Calculated properties

When a Zn atom (with a share of the trapped electrons; neighbours O at 1.94, 1.97 and 2.12 Å; nearest metal Ga at 2.47 Å; 1.73 Å from the defect) at an O vacancy holding one H (charge -1; as H on metal; the missing O was bonded to 1 In, 1 Ga and 1 Zn; nearest metals Ga at 1.5 Å, Zn at 1.7 Å, In at 2.3 Å, Zn at 3.0 Å and Zn at 3.3 Å) in low-density a-InGaZnO4 model with ρ = 5.24 g·cm⁻³ is calculated with r²SCAN ΔSCF (remark: not checked against measurements; a learned potential made the glass; it may ionize in a larger cell; metals trap two of the electrons, and in HSE06 such forms are almost never as stable as charge +1; without the cell's charged background, about 0.2 eV higher per unit of positive charge), the Zn 2p chemical shift in binding energy, referenced to the average of all Zn sites in the defect-free film is -0.54 eV.
We ran LAK ΔSCF on r²SCAN geometries on a Zn atom (neighbours O at 1.97, 2.01 and 2.07 Å; H at 1.62 Å; nearest metal Zn at 2.82 Å; 1.62 Å from the defect) at interstitial H (charge -1; as H on metal; nearest metals Zn at 1.6 Å, Zn at 1.7 Å, Zn at 2.5 Å, Zn at 3.0 Å and Ga at 3.0 Å) in Ga-Zn-O in the amorphous phase (Ga:Zn at. ratio 1:5) (remark: not checked against measurements; a learned potential made the glass; usually not the lowest form at this charge; includes a lasting rearrangement of the glass; without the cell's charged background, about 0.2 eV higher per unit of positive charge) and found that its Zn 2p chemical shift in binding energy, referenced to the average of all Zn sites in the defect-free film is 0.06 eV.
We ran LAK ΔSCF on r²SCAN geometries on a Zn atom (neighbours O at 2.03, 2.06, 2.11 and 2.28 Å; H at 1.65 Å; nearest metal Zn at 2.80 Å; 1.65 Å from the defect) at an O vacancy holding one H (charge -1; as H on metal; the missing O was bonded to 4 Zn; nearest metals Zn at 1.7 Å, Zn at 1.8 Å, Zn at 2.3 Å, Zn at 3.2 Å and Zn at 3.4 Å) in In-Zn-O in the amorphous phase (In:Zn at. ratio 1:2) (remark: not checked against measurements; a learned potential made the glass; it may ionize in a larger cell; metals trap two of the electrons, and in HSE06 such forms are almost never as stable as charge +1; includes a lasting rearrangement of the glass; without the cell's charged background, about 0.2 eV higher per unit of positive charge) and found that its Zn 2p chemical shift in binding energy, referenced to the average of all Zn sites in the defect-free film is 0.30 eV.